DFT results

V7Fe6 (R-3m, #166) / DFT (PBEsol) / enthalpy of formation: -0.16 eV/atom
Nb2Mo3Co3 (Amm2, #38) / DFT (PBE) / near-Fermi-level density of states (DOS, window half-width ≈ 0.2 eV): 1.275 states/eV per atom
Cs2ZrPCl (P-6m2) / revTPSS / near-Fermi-level density of states (DOS, window half-width ≈ 0.2 eV): 1.035 states/eV per atom
ordered GaTe0.75Se0.25 (P3m1, #156), +1% uniaxial strain along [0001] / PBE+D3(BJ) / hole conductivity effective mass (directional harmonic mean): 0.154 m_e